Computed values

formula, space group, functional, ρ_calc [g/cm^3], energy relative to competing phases [meV atom⁻¹], cohesive energy [eV per atom], Fermi-level density of states [per eV per atom]
Y₂AsO, Pmmn, r2SCAN+rVV10, 5.37, 42, 6.16, 0.32